Calculated properties

In substituting for Bi in Pt2BiSe3 [R-3m] (1 in 4) was studied in SevenNet-l3i5 (machine-learned potential) (remark: doubtful: it includes the strain energy of another functional's geometry), where its substitutional energy equals -0.46 eV. Within DFT-PBEsol, a magnesium-for-sodium substitution (site 3 of 3) in Na3InCl6 [No. 146] (1 in 9) is found to have a substitutional energy of 0.52 eV.